| Formula | System | Theory | Remark | Rice-Wang change in the work of separation per solute atom (negative if embrittling) (solute left where the cleavage finds it) [eV] |
|---|---|---|---|---|
| bcc Mo Σ5 (210)[001] symmetrical tilt grain boundary with Br impurity | 0.89 nm² per solute atom | RPBE | only its sign in r2SCAN was checked against measurements | -4.05 |